Simulation summary

With HSE06, we obtain for interstitial oxygen near the interface between amorphous HfO₂ and the underlying amorphous InGaZnO₄ (site 1.1 Å deep on the a-InGaZnO₄ side of interface 1, coordination 1 Hf + 1 O + 1 Zn for q = +2, 2 In + 1 Zn for q = -2) (remark: one site in one model; the defect moves or rebonds away from this site; this method missed its lab check) an isotropic part of the 17O hyperfine tensor at the atom with the largest spin, charge state -1 of -51.8 MHz.

With HSE06, we obtain for interstitial O near the interface of monoclinic HfO2(001) on amorphous SiO2 (6.3 Å into the monoclinic HfO2 from interface 1, bonded to 3 Hf + 1 O at charge +2, bonded to 3 Hf at charge -2) (remark: one site in one model; this method missed its lab check) an isotropic part of the 17O hyperfine tensor at the atom with the largest spin, charge state -1 of -62.2 MHz.

With HSE06, we obtain for interstitial O near the interface of amorphous La2O3 on amorphous SiO2 (1.8 Å into the amorphous La2O3 from interface 1, bonded to 4 La at charge +2, bonded to 4 La at charge -2) (remark: one site in one model; the defect moves or rebonds away from this site; this method missed its lab check) an isotropic part of the 17O hyperfine tensor at the atom with the largest spin, charge state +1 of -77.6 MHz.

With HSE06, we obtain for near-interface Zn_Al in an a-Al₂O₃/a-In₃GaZn₂O₈ stack (5.2 Å from interface 1 in a-Al₂O₃, coordinated by 5 O) (remark: one site in one model; this method missed its lab check) an isotropic part of the 17O hyperfine tensor at the atom with the largest spin, charge state 0 of -48.7 MHz.

With HSE06, we obtain for interstitial oxygen near the interface between amorphous HfO₂ and the underlying amorphous Al₂O₃ (0.1 Å deep in amorphous Al₂O₃ measured from interface 2, 0 state with 1 Al, 2 Hf and 1 O neighbours, -2 state with 1 Al and 2 Hf neighbours) (remark: one site in one model; this method missed its lab check) an isotropic part of the 17O hyperfine tensor at the atom with the largest spin, charge state -1 of -75.5 MHz.

With HSE06, we obtain for Al substituting for In, with F added, near the a-HfO₂/a-In₂O₃ interface (0.3 Å into the a-In₂O₃ from interface 1) (remark: one site in one model; its depth differs with its charge; this method missed its lab check) an isotropic part of the 17O hyperfine tensor at the atom with the largest spin, charge state 0 of -72.9 MHz.

Calculations on interstitial O near the interface of amorphous SiO₂ on amorphous InGaZnO₄ (model 2) (0.4 Å deep in the amorphous SiO₂ measured from interface #2, number of bonds: 2 to O for charge +2 e, 1 to Si and 2 to Zn for charge -2 e) with HSE06 (remark: one site in one model; this method missed its lab check) yield an isotropic part of the 17O hyperfine tensor at the atom with the largest spin, charge state -1 of -51.1 MHz.

Calculations on O interstitial near the o-Hf₀.₅Zr₀.₅O₂(100)/a-SiO₂ interface (0.2 Å into the orthorhombic Hf0.5Zr0.5O2 from interface 1, bonded to 1 Hf + 2 Zr at charge +1, bonded to 1 Hf + 2 Zr at charge -2) with HSE06 (remark: one site in one model; the defect moves or rebonds away from this site; this method missed its lab check) yield an isotropic part of the 17O hyperfine tensor at the atom with the largest spin, charge state +1 of -49.3 MHz.

With HSE06, we obtain for substitutional C on the Si site near the SiO₂/4H-SiC(11-20) interface (2.1 Å from interface 2 in a-SiO₂, coordinated by 4 O) (remark: one site in one model; this method missed its lab check) an isotropic part of the 17O hyperfine tensor at the atom with the largest spin, charge state +1 of -41.7 MHz.

Calculations on interstitial O near the interface of amorphous HfO2 on amorphous InGa3Zn2O8 (0.1 Å into the amorphous HfO2 from interface 2, bonded to 1 In + 2 O at charge +2, bonded to 2 Ga + 1 In + 1 Zn at charge -2) with HSE06 (remark: one site in one model; the defect moves or rebonds away from this site; this method missed its lab check) yield an isotropic part of the 17O hyperfine tensor at the atom with the largest spin, charge state -1 of -64.1 MHz.